Calculations on Ge4 Li4 Pr3 (#71) with r²SCAN yield an electron occupation of the 5d subshell per praseodymium atom of 2.2, an occupied Pr 5d band centre relative to E_F of -1.67 eV, an electron occupation of the 4s subshell per germanium atom of 1.4, an occupied Ge 4s band centre relative to E_F of -7.73 eV, an electron occupation of the 4p subshell per germanium atom of 3.3 and an occupied Ge 4p band centre relative to E_F of -1.51 eV.

With r²SCAN, we obtain for Nb2WZn (P4/mmm) a calculated band gap with SOC of 0.00 eV.